First-principles data

Formula, Space group, Case, Method, Result
Ge3Si, "C2/m, #12", "(100) face, 13.0 Å layer with hydrogen surface passivation", MACE-MPA-0 (machine-learned potential), surface energy γ relative to the bulk crystal and gas-phase H2 0.251 J m⁻²
PtGe4, P4/nbm, -, AM05, "near-Fermi-level density of states (DOS, window half-width ≈ 0.2 eV) 0.396 states/eV per atom"